First-principles data

[AM05] ordered AlP0.75As0.25 (Amm2), substitutional Pb on the Al site (next to 1 As and 3 P), on 1 of 16 sublattice sites: calculated widest gap near the Fermi level = 0.899 eV, calculated gap between filled and empty levels = 0.000 eV